Computed values

| Crystal | Symmetry | Case | Functional | Remark | Surface energy σ [J m-2] |
|---|---|---|---|---|---|
| CsZnBr3 | C2/m, no. 12 | (110) face, thickness t = 7.7 Å | TPSS | doubtful: it includes the strain energy of another functional's geometry | 0.1 |